DFT results

* hydrogen-passivated Si(100)-2×1 surface with a single H on every dimer atom, V atom (in Cl2OV; bonded to O and 2 Cl, and to Si of the surface) of the adsorbed product of the step Si-H* + VOCl3 → Si-VOCl2* + HCl, coverage 0.85 per nm²: r²SCAN ΔSCF on r²SCAN+rVV10 geometries (remark: not checked against measurements; the product may have lower forms; less sure for a transition metal in a compound) ΔBE_i(V 2p3/2) vs. gas-phase VOCl<sub>3</sub>, V bonded to O and 3 Cl -1.47 eV
* hydroxylated α-Al2O3(0001), with 15.3 bridging OH per nm², V atom (in Cl2OV; bonded to O and 2 Cl, and to 3 O of the surface) of the adsorbed product of the step O-H* + VOCl3 → O-VOCl2* + HCl, coverage 0.73 per nm²: r²SCAN ΔSCF on r²SCAN+rVV10 geometries (remark: not checked against measurements; the product may have lower forms; less sure for a transition metal in a compound) ΔBE_i(V 2p3/2) vs. gas-phase VOCl<sub>3</sub>, V bonded to O and 3 Cl -1.74 eV